First-principles data

With r2SCAN+rVV10, we obtain for amorphous Ga17Ge14Se57Te12 (remark: a learned potential made the glass) a harmonic heat capacity at 500 K of 0.297 kJ/(kg K) and a harmonic heat capacity at 600 K of 0.299 kJ/(kg K).
Calculations on amorphous Al38Sn35In27 oxide with r2SCAN+rVV10 (remark: a learned potential made the glass) yield a harmonic heat capacity at 500 K of 0.532 kJ/(kg K) and a harmonic heat capacity at 600 K of 0.553 kJ/(kg K).